DFT results

monoclinic C$_{15}$H$_{10}$CsNO$_{5}$ [P2$_{1}$, monoclinic] was studied in r2SCAN+rVV10 shifted to the HSE06 gap, where its refractive index in the long-wavelength limit equals 1.82, its optical dielectric constant equals 3.32, its real part of the complex refractive index at 589 nm equals 1.90, its long-wavelength birefringence equals 0.405, its birefringence at 589 nm equals 0.485 and its ν$_{d}$ equals 13.
Within r2SCAN + spin-orbit coupling, hexagonal AgRhSe$_{2}$ [P6$_{3}$/mmc, hexagonal] is found to have a spin splitting of the valence band of 0.00 meV, a k-linear spin-splitting coefficient of the valence band of 0.00 eV Å, a conduction-band spin splitting of 0.00 meV and a conduction-band spin-splitting coefficient α of 0.00 eV Å.
Within r2SCAN+U, monoclinic InTiF$_{4}$ [C2/c, monoclinic] is found to have an E$_{hull}$ of 0.0 meV per atom and a calculated density of 4.33 g/cm3.
trigonal Cs$_{3}$NaMo$_{2}$S$_{8}$ [P-3m1, trigonal] was studied in r2SCAN+rVV10, where its formation enthalpy equals -1.12 eV/atom.
Within r2SCAN+rVV10, orthorhombic Cs$_{2}$LiGeCl$_{5}$ [Cmc2$_{1}$, orthorhombic] is found to have a VBM-referenced center of mass of the occupied Cl 3p partial DOS of -1.83 eV.
orthorhombic Pd$_{3}$Au [Imm2, orthorhombic] was studied in r2SCAN, where its formation enthalpy equals -0.01 eV/atom.
Within r2SCAN, cubic TiNbFeCo [F-43m, cubic] is found to have a reflectivity at 450 nm of 52 %, a reflectivity at 550 nm of 54 %, a reflectivity at 633 nm of 54 % and a reflectivity at 650 nm of 53 %.
Within r2SCAN, rhombohedral RaTi(BO$_{3}$)$_{2}$ [R-3m, rhombohedral] is found to have a main component V$_{zz}$ of the EFG tensor at B of 2.69 ×10²¹ V/m², an EFG asymmetry (B) of 0.00, a magnitude of e²qQ/h at the B site of 2.64 MHz, a frequency of the uppermost B NQR line of 1.32 MHz, a main component V$_{zz}$ of the EFG tensor at O of -6.04 ×10²¹ V/m² and an EFG asymmetry (O) of 0.92.